Relaxed structures from a DFT study of interstitial O near the interface of amorphous HfO2 on amorphous In3GaZn2O8

They can include metastable forms and reference structures, such as a clean host or a free molecule. Learned potentials proposed many of the starting structures, and made any amorphous part.

A periodic cell (Ga10Hf40In30O161Zn20, charge -1, net moment 1 μB), relaxed in r2SCAN:
261
Lattice="11 0 0 0 11 0 0 0 26.6804" pbc="T T T"
O 7.95 0.988 0.031
O 5.271 3.401 0.015
In 1.645 9.245 0.29
O 4.355 5.84 0.461
O 3.75 0.336 0.628
Ga 0.861 4.118 0.703
O 3.337 8.237 0.819
O 10.475 5.483 0.903
In 9.681 1.883 0.955
Zn 4.727 1.909 1.053
O 0.246 7.857 1.169
O 7.05 5.431 1.436
O 7.531 9.673 1.425
Zn 6.954 7.638 1.833
In 9.682 9.417 1.827
O 0.553 2.704 1.935
O 0.805 10.284 1.908
Zn 5.741 4.138 1.987
O 1.914 5.1 1.974
In 4.589 9.691 1.999
Zn 7.245 0.492 2.102
In 3.61 6.561 2.233
In 1.817 1.044 2.369
O 6.265 2.243 2.447
In 8.84 5.261 2.4
Ga 0.65 6.461 2.391
O 8.809 7.481 2.384
O 9.275 0.435 2.484
O 3.473 2.287 2.605
O 9.065 3.192 2.784
O 5.265 7.78 2.858
O 2.003 7.345 3.333
O 3.079 10.494 3.297
Zn 3.006 3.942 3.422
O 4.649 5.043 3.402
O 5.79 10.756 3.438
O 10.549 5.758 3.695
Zn 4.401 1.052 3.874
Zn 7.566 2.452 3.893
In 1.526 9.239 3.876
In 10.932 3.541 3.999
O 10.361 9.213 3.989
O 0.673 1.387 4.279
O 7.88 5.619 4.313
In 9.915 0.229 4.534
In 9.162 7.444 4.554
In 5.754 6.523 4.677
O 7.943 0.695 4.914
O 1.826 3.923 4.923
O 7.186 8.075 4.98
In 6.586 9.959 5.273
O 3.55 1.466 5.517
O 7.008 3.069 5.666
O 9.761 3.641 5.703
O 3.834 6.879 5.753
Ga 8.051 4.621 5.875
O 1.853 9.135 5.928
In 1.56 1.397 6.224
In 2.59 5.268 6.324
O 4.718 9.735 6.349
O 6.242 5.43 6.383
O 10.71 0.125 6.516
O 9.843 7.942 6.482
Ga 3.407 8.429 6.644
Ga 4.237 0.442 6.899
In 7.62 1.43 6.937
Zn 5.447 3.555 6.882
Zn 0.227 9.204 6.955
O 7.444 10.359 7.178
O 5.567 1.561 7.448
O 8.734 5.33 7.484
O 0.96 5.586 7.508
O 3.772 4.168 7.571
In 10.516 4.025 7.701
O 2.686 0.394 7.857
Ga 9.094 7.096 7.888
O 0.836 2.353 7.954
O 9.048 2.315 8.107
Zn 6.451 6.009 8.163
O 3.012 8.086 8.466
In 10.33 0.603 8.565
O 7.511 7.595 8.734
O 6.338 4.018 8.819
O 0.503 9.751 8.855
Zn 1.368 6.71 9.031
In 7.021 9.716 9.083
O 10.334 7.042 9.26
Zn 5.416 1.314 9.448
Zn 2.097 2.056 9.395
In 2.613 9.949 9.455
In 4.352 4.432 9.603
O 4.9 10.392 9.588
O 7.275 1.134 9.74
O 9.067 10.036 9.722
In 8.012 3.325 9.785
O 10.022 4.249 9.817
O 5.342 6.373 9.765
O 3.982 2.429 9.915
O 2.676 5.655 10.201
Ga 10.49 8.793 10.26
O 10.44 1.234 10.519
In 3.766 7.375 10.633
O 2.278 0.517 10.742
O 1.253 7.915 10.718
Ga 9.771 5.923 10.781
In 6.992 7.079 11.03
O 6.575 9.097 11.117
O 1.647 3.02 11.185
O 7.983 5.268 11.174
In 8.564 0.552 11.267
O 9.137 7.675 11.342
In 10.609 3.062 11.64
O 3.461 9.154 11.572
Ga 5.093 10.134 11.57
O 8.492 2.688 11.792
Zn 0.752 0.385 11.865
In 3.55 1.948 11.958
O 4.058 4.09 12.075
In 2.046 4.855 12.081
O 10.814 9.688 12.063
O 5.411 0.898 12.224
O 10.866 5.266 12.165
O 5.259 6.821 12.453
In 1.372 8.34 12.773
Zn 8.091 4.246 12.918
O 8.053 10.66 13.03
In 9.136 8.784 13.128
O 10.8 1.5 13.158
Ga 4.99 5.159 13.214
O 2.274 6.489 13.415
O 2.596 0.988 13.562
O 5.184 9.848 13.624
O 6.411 4.162 13.762
O 1.216 3.894 13.927
O 10.697 7.563 13.919
Zn 5.822 8.028 13.935
O 7.68 7.649 14.012
Hf 6.359 0.409 14.198
Zn 3.381 10.365 14.336
O 9.273 4.624 14.392
Hf 0.08 5.646 14.38
Zn 9.787 0.708 14.693
Hf 1.185 2.035 14.694
O 2.259 8.773 14.676
O 4.332 5.31 14.965
O 5.227 1.941 15.061
O 8.08 0.427 15.388
Hf 3.125 6.97 15.363
O 0.48 10.928 15.361
Zn 8.31 6.712 15.534
O 4.898 7.974 15.646
O 10.436 2.406 15.675
Hf 5.84 3.912 15.736
O 1.533 5.842 15.924
O 5.83 10.736 16.11
O 2.478 2.399 16.215
O 10.041 5.978 16.247
O 7.52 2.822 16.337
O 3.103 10.75 16.27
Hf 9.293 3.892 16.398
O 6.965 5.459 16.37
Hf 1.369 9.74 16.654
Hf 4.356 1.209 16.818
O 7.684 7.946 17.022
Hf 5.842 8.93 17.16
Hf 7.834 0.943 17.308
O 4.697 3.415 17.324
O 2.522 7.841 17.282
O 10.822 8.303 17.371
O 0.15 4.104 17.59
Hf 0.663 6.436 17.688
O 9.521 10.686 17.653
Hf 2.034 3.324 17.91
O 9.265 2.077 18.246
O 8.644 4.65 18.191
O 5.969 1.268 18.254
Hf 7.092 6.014 18.346
Hf 9.063 8.808 18.334
O 5.33 7.365 18.374
O 4.529 9.903 18.458
O 7.266 10.041 18.481
O 1.317 10.684 18.45
O 3.392 1.881 18.66
O 2.21 5.173 18.727
O 0.92 2.144 19.137
Hf 10.521 0.556 19.223
Hf 3.63 8.144 19.308
Hf 5.271 2.968 19.415
Hf 10.068 3.684 19.416
O 6.012 4.797 19.372
O 10.693 5.875 19.493
O 8.356 7.184 19.486
O 1.5 7.708 19.702
O 10.049 9.473 20.002
Hf 5.978 10.708 20.016
Hf 2.553 0.653 20.084
O 6.872 2.331 20.431
Hf 1.564 5.787 20.641
O 3.642 6.575 20.622
O 4.555 0.994 20.709
O 9.832 1.94 20.697
O 8.729 4.496 20.715
O 2.768 9.676 20.684
O 5.167 9.031 20.779
O 0.685 0.171 20.984
O 0.506 4.018 21.014
O 4.347 3.597 21.135
Hf 9.342 6.342 21.145
Hf 0.759 9.058 21.191
O 7.4 10.632 21.396
O 2.352 1.89 21.728
Hf 7.553 3.362 21.934
O 0.161 6.97 21.872
Hf 0.349 2.154 22.038
Hf 4.461 5.406 22.146
O 8.119 7.66 22.091
O 6.479 5.044 22.397
O 2.351 5.565 22.519
Hf 4.05 8.99 22.501
Hf 4.202 2.062 22.698
Hf 8.311 9.57 22.711
O 2.074 8.476 22.754
O 5.147 7.239 22.9
O 10.336 9.424 22.853
O 8.902 5.409 23.052
O 4.261 10.916 23.081
O 6.262 2.248 23.213
O 8.954 2.603 23.263
O 0.426 0.81 23.632
O 4.134 3.99 23.659
Hf 7.175 6.607 23.663
O 0.505 3.3 23.765
Hf 1.511 6.824 23.835
O 7.21 8.707 24.215
O 8.656 10.907 24.348
Hf 9.748 4.198 24.469
O 3.253 1.715 24.59
O 3.967 8.91 24.612
Hf 7.566 1.693 24.722
Hf 10.763 10.245 24.741
O 0.052 5.822 24.855
O 5.743 5.842 25.029
O 3.014 6.352 25.038
O 6.065 0.353 25.153
Hf 1.205 1.932 25.171
O 0.594 8.297 25.189
Hf 4.049 10.857 25.209
O 8.465 6.3 25.415
O 1.895 10.605 25.403
O 8.041 3.538 25.453
Hf 3.934 4.457 25.608
Hf 4.66 7.494 25.907
Hf 7.36 9.862 26.026
O 10.857 0.71 26.233
O 10.632 3.226 26.17
O 2.223 3.558 26.231
Hf 10.149 7.077 26.184
O 9.408 9.108 26.22
Zn 7.007 4.957 26.266
O 6.627 7.79 26.567
O 5.362 9.488 26.661

A periodic cell (Ga10Hf40In30O161Zn20, charge -2), relaxed in r2SCAN:
261
Lattice="11 0 0 0 11 0 0 0 26.6804" pbc="T T T"
In 1.907 9.139 0.131
O 7.91 1.079 0.172
O 4.682 4.964 0.642
O 3.723 8.146 0.605
Ga 0.891 4.035 0.735
O 4.333 0.188 0.752
O 10.577 5.438 0.936
In 9.729 1.794 1.009
O 0.425 7.769 0.981
Zn 5.161 1.92 1.097
O 6.893 9.688 1.258
O 7.156 5.502 1.562
In 2.222 0.894 1.745
Zn 7.026 7.578 1.685
O 0.719 2.462 1.802
O 2.032 5.025 1.923
In 10.029 9.373 1.879
O 1.046 10.152 1.852
In 3.8 6.434 1.974
In 4.881 9.596 2.049
Zn 7.31 0.424 2.051
Zn 5.845 4.252 2.269
Ga 0.797 6.434 2.292
O 8.877 7.609 2.347
O 6.494 2.431 2.416
In 8.998 5.274 2.402
O 9.285 0.268 2.49
O 3.66 2.258 2.475
O 9.259 3.18 2.822
O 5.368 7.659 2.826
O 2.217 7.364 3.091
O 3.264 10.456 3.188
Zn 3.067 3.862 3.335
O 4.638 5.085 3.542
O 5.928 10.875 3.551
O 10.689 5.841 3.671
In 1.748 9.212 3.823
Zn 4.364 1.001 3.869
Zn 7.727 2.429 3.915
In 0.038 3.522 4.049
O 10.572 9.194 4.02
O 8 5.662 4.306
O 0.666 1.475 4.371
In 10.044 0.205 4.542
In 9.25 7.478 4.527
In 5.796 6.588 4.687
O 1.929 3.967 4.871
O 8.109 0.744 4.97
O 7.267 8.123 4.985
In 6.698 10.015 5.321
O 3.572 1.466 5.519
O 7.095 3.112 5.658
O 9.843 3.745 5.737
O 3.909 6.931 5.804
Ga 8.13 4.677 5.877
O 1.949 9.143 5.907
In 1.592 1.396 6.246
In 2.661 5.302 6.271
O 6.321 5.476 6.37
O 4.805 9.766 6.396
O 9.902 7.96 6.482
O 10.772 0.092 6.568
Ga 3.486 8.471 6.689
Zn 5.515 3.599 6.839
Ga 4.293 0.478 6.899
In 7.689 1.486 6.948
Zn 0.317 9.199 6.945
O 7.526 10.414 7.219
O 5.623 1.603 7.439
O 3.836 4.197 7.531
O 8.762 5.362 7.53
O 1.045 5.606 7.501
In 10.578 4.065 7.724
O 2.747 0.415 7.871
Ga 9.129 7.137 7.888
O 0.88 2.375 7.976
O 9.11 2.345 8.134
Zn 6.515 6.027 8.164
O 3.056 8.12 8.503
In 10.372 0.602 8.583
O 7.547 7.638 8.74
O 6.379 4.039 8.815
O 0.563 9.746 8.882
Zn 1.405 6.73 9.03
In 7.061 9.756 9.105
O 10.371 7.064 9.262
Zn 5.454 1.365 9.44
Zn 2.124 2.088 9.418
In 2.664 9.993 9.47
In 4.38 4.459 9.561
O 4.943 10.441 9.601
O 9.111 10.057 9.748
O 7.309 1.159 9.757
In 8.056 3.356 9.782
O 10.072 4.278 9.836
O 5.376 6.392 9.758
O 4.013 2.467 9.932
O 2.712 5.664 10.204
Ga 10.533 8.805 10.274
O 10.479 1.254 10.535
In 3.793 7.393 10.63
O 2.308 0.552 10.764
Ga 9.803 5.951 10.785
O 1.265 7.881 10.763
In 7.013 7.099 11.033
O 6.588 9.112 11.129
O 1.664 3.044 11.205
O 8.009 5.293 11.17
In 8.603 0.584 11.285
O 9.161 7.697 11.345
O 3.483 9.179 11.558
Ga 5.111 10.162 11.571
In 10.631 3.083 11.663
O 8.516 2.718 11.792
Zn 0.781 0.403 11.893
In 3.566 1.979 11.981
O 4.045 4.106 12.117
In 2.051 4.886 12.088
O 10.841 9.703 12.083
O 5.421 0.918 12.241
O 10.875 5.292 12.186
O 5.256 6.839 12.451
In 1.367 8.339 12.801
Zn 8.095 4.272 12.913
O 8.048 10.673 13.025
In 9.137 8.806 13.13
O 10.784 1.508 13.173
Ga 4.988 5.185 13.226
O 2.264 6.492 13.453
O 2.582 1.004 13.573
O 5.174 9.866 13.645
O 6.412 4.179 13.748
O 1.192 3.902 13.936
O 10.681 7.574 13.944
Zn 5.812 8.044 13.942
O 7.67 7.653 13.985
Hf 6.345 0.423 14.208
O 9.263 4.629 14.401
Hf 0.062 5.651 14.403
Zn 3.37 10.387 14.361
Zn 9.771 0.718 14.725
Hf 1.164 2.047 14.709
O 2.256 8.783 14.696
O 5.197 1.954 15.044
O 4.332 5.327 14.981
O 8.056 0.417 15.381
Hf 3.103 6.965 15.393
O 0.471 10.937 15.365
Zn 8.289 6.726 15.519
O 4.873 7.988 15.645
O 10.411 2.416 15.698
Hf 5.838 3.911 15.721
O 1.5 5.84 15.956
O 2.457 2.443 16.222
O 5.814 10.777 16.156
O 7.496 2.8 16.324
O 9.999 5.983 16.269
O 3.091 10.774 16.296
Hf 9.249 3.905 16.421
O 6.979 5.445 16.355
Hf 1.352 9.731 16.654
Hf 4.333 1.26 16.828
O 7.609 7.948 16.997
Hf 5.774 8.935 17.186
Hf 7.767 0.92 17.31
O 4.733 3.409 17.316
O 2.505 7.847 17.294
O 10.793 8.306 17.344
O 0.066 4.095 17.616
O 9.455 10.685 17.614
Hf 0.619 6.437 17.726
Hf 1.94 3.324 17.928
O 8.573 4.626 18.222
O 5.93 1.272 18.307
O 9.168 2.048 18.3
Hf 7.052 6.026 18.335
Hf 9.017 8.807 18.29
O 5.281 7.375 18.399
O 1.273 10.668 18.435
O 4.465 9.88 18.53
O 7.198 10.021 18.487
O 3.344 1.917 18.652
O 2.142 5.165 18.733
O 0.841 2.101 19.101
Hf 10.44 0.535 19.23
Hf 5.244 3.005 19.433
O 5.955 4.839 19.363
Hf 3.552 8.115 19.364
Hf 9.981 3.654 19.465
O 10.621 5.842 19.504
O 8.32 7.19 19.464
O 1.441 7.686 19.684
O 10.014 9.482 19.907
Hf 2.477 0.634 20.021
Hf 5.882 10.665 20.03
O 6.785 2.433 20.547
O 3.569 6.529 20.621
O 4.487 0.985 20.692
O 9.787 1.912 20.745
Hf 1.474 5.767 20.675
O 2.685 9.674 20.72
O 8.672 4.457 20.787
O 5.055 9.001 20.92
O 0.627 0.159 20.953
O 0.474 3.966 20.998
O 4.235 3.663 21.091
Hf 9.258 6.324 21.156
Hf 0.624 9.055 21.211
O 7.338 10.575 21.345
O 2.273 1.887 21.634
O 0.062 6.998 21.819
Hf 0.315 2.09 22.06
Hf 7.435 3.436 22.091
O 7.962 7.556 22.089
Hf 4.425 5.452 22.168
O 6.424 5.209 22.42
Hf 4.109 2.124 22.6
O 2.228 5.556 22.558
Hf 3.859 9.183 22.567
O 10.1 9.544 22.643
Hf 8.057 9.45 22.732
O 1.91 8.567 22.808
O 4.257 0.053 23.143
O 8.921 5.362 23.109
O 4.297 7.281 23.248
O 6.101 2.246 23.259
O 8.703 2.607 23.49
O 4.064 4.041 23.585
O 0.475 0.623 23.663
O 0.306 3.206 23.766
Hf 7.48 6.62 23.938
Hf 1.651 6.833 23.926
O 6.494 8.613 24.029
O 3.046 1.849 24.393
O 8.398 10.793 24.364
Hf 9.61 4.158 24.643
O 8.892 8.153 24.57
Hf 10.377 10.177 24.651
O 0.093 5.922 24.821
O 5.8 5.771 24.932
O 3.695 9.271 24.889
Hf 7.241 1.736 24.961
Hf 1.047 1.869 25.201
O 0.633 8.534 25.166
O 6.06 0.003 25.347
Hf 4.059 0.279 25.282
O 3.019 6.238 25.319
Hf 4.696 7.523 25.357
O 7.863 3.521 25.643
Hf 3.963 4.13 25.578
O 8.584 5.9 25.629
O 5.224 2.513 25.918
Hf 7.384 9.547 25.916
O 10.658 0.601 26.084
Hf 10.117 7.189 26.069
O 2.161 0.251 26.224
O 10.586 3.178 26.218
O 2.193 3.458 26.209
Zn 6.879 5.006 26.418
O 6.414 7.806 26.433
O 9.383 9.25 26.588

A periodic cell (Ga10Hf40In30O161Zn20), relaxed in r2SCAN:
261
Lattice="11 0 0 0 11 0 0 0 26.6804" pbc="T T T"
O 4.334 5.714 0.33
In 1.762 9.257 0.289
O 5.034 0.001 0.54
O 3.504 8.236 0.741
Ga 0.903 4.061 0.78
In 9.616 1.85 0.924
O 10.643 5.417 1.013
Zn 5.053 1.871 1.089
O 0.464 7.789 1.14
Zn 6.93 7.394 1.44
O 6.984 5.295 1.478
O 7.416 9.606 1.489
O 8.893 7.337 1.577
In 9.631 9.409 1.805
O 0.591 2.602 1.93
O 0.724 10.203 1.933
In 1.878 0.944 2.039
In 4.884 9.492 1.98
O 2.008 4.999 2.058
In 3.688 6.467 2.136
Zn 7.229 0.408 2.212
In 8.899 5.27 2.325
O 3.575 2.145 2.435
Ga 0.763 6.419 2.422
O 9.243 0.42 2.481
O 6.427 2.256 2.508
Zn 5.954 4.103 2.539
O 9.143 3.204 2.747
O 5.4 7.59 2.779
O 3.147 10.386 2.969
O 2.142 7.31 3.313
Zn 3.048 3.762 3.365
O 4.611 5.002 3.531
O 5.824 10.699 3.544
O 10.532 5.9 3.699
Zn 4.289 0.847 3.821
In 1.57 9.216 3.75
O 10.289 9.083 3.901
Zn 7.772 2.39 3.953
In 10.992 3.407 3.971
O 0.717 1.284 4.246
O 7.911 5.627 4.234
In 9.983 0.127 4.521
In 5.79 6.577 4.682
In 9.264 7.367 4.688
O 1.862 3.854 4.876
O 7.301 8.087 4.906
O 8.046 0.678 4.962
In 6.666 9.944 5.333
O 3.539 1.378 5.461
O 9.802 3.644 5.645
O 7.063 3.08 5.654
O 3.878 6.894 5.749
Ga 8.098 4.637 5.836
O 1.882 9.183 5.814
In 1.571 1.337 6.207
In 2.628 5.252 6.237
O 4.76 9.715 6.35
O 6.327 5.472 6.357
O 10.731 0.093 6.524
O 9.904 7.991 6.558
Ga 3.406 8.445 6.607
Ga 4.267 0.431 6.877
Zn 5.504 3.578 6.855
In 7.648 1.438 6.963
Zn 0.333 9.216 6.98
O 7.482 10.364 7.217
O 5.583 1.572 7.416
O 8.826 5.36 7.414
O 3.824 4.193 7.511
O 1.013 5.576 7.453
In 10.564 4.022 7.674
O 2.724 0.367 7.848
O 0.867 2.335 7.933
Ga 9.141 7.102 7.931
O 9.089 2.337 8.094
Zn 6.447 6.039 8.154
O 2.969 8.101 8.409
In 10.35 0.602 8.567
O 7.542 7.585 8.747
O 6.366 4.056 8.79
O 0.538 9.764 8.878
Zn 1.417 6.718 8.983
In 7.047 9.708 9.11
O 10.4 7.041 9.279
Zn 5.429 1.326 9.426
Zn 2.114 2.051 9.39
In 2.656 9.941 9.47
In 4.355 4.45 9.557
O 4.946 10.402 9.591
O 7.296 1.173 9.719
O 9.089 10.043 9.733
In 8.033 3.348 9.771
O 10.041 4.267 9.8
O 5.331 6.402 9.758
O 4 2.45 9.903
O 2.678 5.648 10.19
Ga 10.528 8.802 10.273
O 10.456 1.239 10.519
O 2.302 0.526 10.741
In 3.752 7.353 10.711
O 1.31 7.927 10.742
Ga 9.792 5.93 10.786
In 6.994 7.075 11.037
O 6.606 9.099 11.146
O 1.655 3.021 11.184
O 7.996 5.276 11.169
In 8.571 0.575 11.264
O 9.157 7.681 11.332
In 10.618 3.067 11.628
O 3.5 9.177 11.572
Ga 5.122 10.147 11.574
O 8.504 2.705 11.782
Zn 0.771 0.396 11.868
In 3.561 1.956 11.955
O 4.048 4.095 12.088
In 2.044 4.857 12.085
O 10.826 9.696 12.071
O 5.426 0.908 12.229
O 10.87 5.269 12.175
O 5.249 6.824 12.458
In 1.357 8.342 12.801
Zn 8.088 4.25 12.914
O 8.058 10.687 13.031
In 9.124 8.8 13.112
O 10.796 1.508 13.16
Ga 4.98 5.161 13.222
O 2.296 6.502 13.418
O 2.589 1 13.566
O 5.183 9.866 13.657
O 6.405 4.162 13.755
O 1.209 3.909 13.937
O 10.677 7.561 13.926
Zn 5.81 8.039 13.945
O 7.667 7.656 13.99
Hf 6.355 0.422 14.209
O 9.251 4.639 14.404
Hf 0.055 5.641 14.388
Zn 3.369 10.382 14.352
Zn 9.768 0.729 14.696
Hf 1.169 2.046 14.696
O 2.244 8.783 14.704
O 4.331 5.321 14.978
O 5.205 1.95 15.055
O 8.069 0.416 15.396
Hf 3.113 6.969 15.376
O 0.468 10.953 15.381
Zn 8.299 6.726 15.512
O 10.414 2.433 15.681
Hf 5.833 3.909 15.725
O 4.88 7.985 15.656
O 1.507 5.856 15.939
O 2.454 2.415 16.226
O 5.827 10.778 16.163
O 7.498 2.808 16.344
O 10.01 5.984 16.27
O 3.096 10.762 16.298
Hf 9.254 3.903 16.419
O 6.988 5.445 16.351
Hf 1.353 9.752 16.66
Hf 4.342 1.243 16.83
O 7.638 7.953 17.014
Hf 5.803 8.943 17.18
Hf 7.792 0.931 17.317
O 4.694 3.409 17.311
O 2.509 7.848 17.319
O 10.799 8.31 17.372
O 0.1 4.108 17.621
Hf 0.618 6.436 17.694
O 9.486 10.691 17.655
Hf 1.984 3.327 17.918
O 8.597 4.633 18.234
O 5.949 1.286 18.31
O 9.215 2.065 18.287
Hf 7.067 6.03 18.316
Hf 9.031 8.818 18.318
O 5.293 7.4 18.406
O 4.485 9.904 18.523
O 7.221 10.03 18.499
O 1.291 10.665 18.477
O 3.361 1.905 18.667
O 2.164 5.182 18.739
O 0.883 2.123 19.123
Hf 10.476 0.554 19.243
O 5.939 4.85 19.312
Hf 3.558 8.153 19.311
Hf 5.243 3.016 19.417
Hf 10.021 3.662 19.45
O 10.647 5.867 19.521
O 8.346 7.183 19.461
O 1.435 7.718 19.725
O 9.992 9.483 20.005
Hf 5.908 10.698 20.027
Hf 2.51 0.662 20.067
O 6.822 2.506 20.511
Hf 1.488 5.778 20.643
O 3.579 6.612 20.641
O 4.527 1.032 20.719
O 9.831 1.925 20.731
O 2.735 9.688 20.713
O 8.74 4.506 20.792
O 5.132 9.055 20.931
O 0.652 0.169 21.004
O 0.491 3.977 21.033
O 4.234 3.673 21.097
Hf 9.274 6.367 21.136
Hf 0.706 9.075 21.194
O 7.379 10.731 21.343
O 2.307 1.904 21.708
O 0.074 6.972 21.898
Hf 7.469 3.514 22.03
O 8.014 7.677 22.017
Hf 0.334 2.137 22.087
Hf 4.335 5.447 22.133
O 6.343 5.231 22.261
O 2.235 5.614 22.529
Hf 4.152 2.122 22.64
Hf 3.939 9.113 22.578
Hf 8.234 9.586 22.622
O 1.99 8.535 22.798
O 10.25 9.407 22.809
O 4.192 0.011 23.111
O 8.687 5.375 23.187
O 4.884 7.321 23.241
O 6.185 2.359 23.265
O 8.879 2.625 23.295
O 4.047 4.042 23.598
Hf 7.04 6.707 23.617
O 0.635 0.668 23.731
O 0.437 3.244 23.819
Hf 1.356 6.861 23.83
O 7.153 8.773 24.144
O 8.64 10.922 24.254
O 3.235 1.827 24.557
Hf 9.691 4.176 24.564
Hf 7.519 1.665 24.683
Hf 10.539 10.247 24.706
O 10.921 5.922 24.882
O 3.78 9.158 24.85
O 6.126 0.18 24.955
O 5.833 5.776 25.035
O 2.839 6.283 25.018
Hf 4.126 0.092 25.268
Hf 1.186 1.911 25.268
O 8.337 6.976 25.289
O 0.634 8.508 25.25
O 8.092 3.345 25.613
Hf 3.888 4.292 25.571
Hf 4.503 7.352 25.639
O 8.616 5.679 25.913
Hf 7.317 9.863 26.066
O 10.845 0.614 26.194
O 10.642 3.173 26.226
O 5.308 3.117 26.339
O 2.215 3.496 26.296
O 9.36 9.223 26.266
Zn 6.764 4.59 26.352
Hf 10.121 7.118 26.402
O 2.387 0.294 26.508
O 6.068 8.274 26.551
O 7.92 0.88 26.677
